With HSE06, we obtain for a substitutional Ni impurity at the Zn site (NiZn) (site 1 of 3) in SnZn₄Ag₃Sr₂ (C222) (1/12 substitution) (remark: doubtful: it includes the strain energy of another functional's geometry) an energy of substitution of 0.84 eV.

With PBEsol, we obtain for a substitutional Sn impurity at the Ta site (SnTa) in MoNb₂TaC₂ (P3m1) (1/4 substitution) an energy of substitution of 2.88 eV.

Calculations on a substitutional P impurity at the O site (PO) (site 8 of 8) in Ti₂NbHfO₈ (Pmm2) (1/16 substitution) with LDA (remark: doubtful: it includes the strain energy of another functional's geometry) yield an energy of substitution of 6.12 eV.

With PBEsol, we obtain for a substitutional Hf impurity at the Ti site (HfTi) (next to 3 Al, 12 Mn and 1 Ti) in AlMn₈Ti₃ (P3m1) (1/9 substitution) an energy of substitution of 0.18 eV.

With r2SCAN, we obtain for Mn substituting for Cr in V3Cr (P4/mmm) (1 in 8) an energy of substitution of -0.50 eV.

Calculations on Ga substituting for Al in Pt4Pd3Al (C2/m) (1 in 4) with PBEsol yield an energy of substitution of 0.97 eV.

With vdW-DF-cx, we obtain for Ni substituting for In (6-fold site) in Pd2In3 (P-3m1) (1 in 18) (remark: doubtful: it includes the strain energy of another functional's geometry) an energy of substitution of 1.72 eV.

With PBEsol, we obtain for a substitutional Ru impurity at the Rh site (RuRh) in Al₃RhMg₂ (R3̄m) (1/4 substitution) an energy of substitution of 0.61 eV.

With r2SCAN+D3(BJ), we obtain for a substitutional Br impurity at the I site (BrI) (next to 2 Cd) in ordered Cd₀.₅Zn₀.₅I₂ (P4̄m2) (1/16 substitution) an energy of substitution of -0.34 eV.

Calculations on a substitutional Pb impurity at the In site (PbIn) (site 1 of 2) in Al₃GaIn₂P₆ (P3m1) (1/6 substitution) with HSE06 (remark: doubtful: it includes the strain energy of another functional's geometry) yield an energy of substitution of 1.97 eV.

With r2SCAN, we obtain for Ag substituting for Pd in Sr6PdNi (P-31c) (1 in 4) an energy of substitution of 1.00 eV.

With r2SCAN, we obtain for a substitutional Ru impurity at the Pt site (RuPt) in sudovikovite (platinum(IV) selenide) (1/9 substitution) (remark: doubtful: it includes the strain energy of another functional's geometry) an energy of substitution of 0.73 eV.

With PBEsol, we obtain for Bi substituting for In in InGaZnO4 (R3m) (1 in 4) an energy of substitution of 1.59 eV.

Calculations on a substitutional Al impurity at the Ge site (AlGe) in Ni₂La₂GeAs (P6̄m2) (1/4 substitution) with PET-OMat-S (machine-learned potential) yield an energy of substitution of 1.03 eV.

Calculations on Te substituting for Br in NaBrF2 (P63/mmc) (1 in 8) with r2SCAN (remark: doubtful: the cell's symmetry or starting geometry may have kept it from a lower structure) yield an energy of substitution of 0.27 eV.

With r2SCAN, we obtain for a substitutional Mn impurity at the Hf site (MnHf) in Pd₂HfMg (Fm3̄m) (1/8 substitution) an energy of substitution of 0.58 eV.

With LDA, we obtain for S substituting for Se in Sn3SeTe2 (P-3m1) (1 in 4) (remark: doubtful: it includes the strain energy of another functional's geometry) an energy of substitution of 0.14 eV.

With BEEF-vdW, we obtain for Lu substituting for La in LaTa2N4 (Cmcm) (1 in 6) (remark: doubtful: it includes the strain energy of another functional's geometry) an energy of substitution of -0.08 eV.

With HSE06, we obtain for a substitutional Cd impurity at the Bi site (CdBi) in Bi₃Y₄ (I4̄3d) (1/12 substitution) an energy of substitution of 1.55 eV.

With HSE06, we obtain for a substitutional Sb impurity at the Pb site (SbPb) in tetragonal lead titanium oxide (P4mm) (1/8 substitution) (remark: doubtful: it includes the strain energy of another functional's geometry) an energy of substitution of 1.66 eV.

Calculations on S substituting for B in CrB-type NbB (Cmcm) (1 in 14) with PBEsol yield an energy of substitution of 1.63 eV.

Calculations on a substitutional Sn impurity at the Sb site (SnSb) (site 3 of 4) in Al₅InAs₂Sb₄ (P3m1) (1/12 substitution) with r2SCAN (remark: doubtful) yield an energy of substitution of 1.23 eV.

Calculations on a substitutional Ti impurity at the Hf site (TiHf) in Al₄ZnNi₂Hf (I4/mmm) (1/4 substitution) with PBEsol yield an energy of substitution of 0.09 eV.

With r2SCAN+rVV10, we obtain for a substitutional Sb impurity at the Se site (SbSe) in ordered GeS₀.₅Se₀.₅ (P3m1) (1/9 substitution) (remark: doubtful: it includes the strain energy of another functional's geometry) an energy of substitution of 0.93 eV.